Simulation summary

vacancy-ordered double perovskite K$_{2}$TiCl$_{6}$ [Fm$\bar{3}$m] by r2SCAN → calculated density 2.38 g cm⁻³, E$_{hull}$ (compound itself excluded from the hull) -66 meV per atom, E$_{coh}$ per atom 3.66 eV per atom; vs experiment: density = 2.4 g/cm³ (298 K)
CaCoO$_{3}$ (calcium cobalt oxide) [P2$_{1}$/c] by r2SCAN+U (remark: the magnetic order is undecided) → maximum local magnetic moment 2.38 Bohr magnetons, μ_0M_s 0.65 T, energy of the lowest non-ferromagnetic order relative to the ferromagnetic state 0.0 meV per magnetic atom
RbSbTe$_{2}$ [P6$_{3}$/mmc] by r2SCAN+rVV10 → net magnetization 0.0 Bohr magnetons per atom
LuTlH$_{3}$ (lutetium thallium hydride) [Pm$\bar{3}$m] by r2SCAN → atomic volume 14 A^3/atom
KAuH$_{6}$ (potassium gold hydride) [R$\bar{3}$m] by r2SCAN → atomic volume 13 A^3/atom
SrSb$_{2}$ (strontium antimonide) [P2$_{1}$/m] by r2SCAN → atomic volume 33 A^3/atom
RaBaTe$_{2}$ (radium barium telluride) [R$\bar{3}$m] by HSEsol → calculated electronic band gap 2.3 eV
Li$_{3}$B$_{5}$O$_{9}$ [C2] by r2SCAN → net magnetization 0.0 Bohr magnetons per atom